The Zr_Cu-O_i pair in copper (Fm-3m, No. 225) (supercell with 108 lattice sites) was studied in r²SCAN (remark: not checked against measurements), where its binding energy of the lowest-energy configuration found (positive = attractive) equals 1.160 eV.
Within r2SCAN+rVV10, one Ir atom on free-standing graphene with a four-atom hole (one C and its three neighbours) (remark: this method missed its lab check) is found to have a depth of the deepest binding site below the free-atom energy (positive if bound) of 6.83 eV, a lowest-energy-site energy with respect to bulk iridium of 0.75 eV and a relative energy of the deepest site (zero: adatom on pristine sheet) of -5.64 eV.
lone Sn atom on a substrate-free pristine 1T-PtS2 single layer was studied in r2SCAN+rVV10 (remark: this method missed its lab check; may not be converged), where its depth of the deepest binding site below the free-atom energy (positive if bound) equals 2.28 eV, its energy of the transition state for crossing the sheet, with the free atom as zero equals 0.87 eV, its lowest-energy-site energy with respect to bulk tin equals 1.11 eV and its energy of the penetration transition state referenced to bulk Sn equals 4.26 eV.
Within r2SCAN+rVV10, one Cu atom on free-standing monolayer 1H-MoS2 with one Mo vacancy (remark: this method missed its lab check) is found to have a depth of the deepest binding site below the free-atom energy (positive if bound) of 5.66 eV, a lowest-energy-site energy with respect to bulk copper of -1.52 eV and a relative energy of the deepest site (zero: adatom on pristine sheet) of -3.88 eV.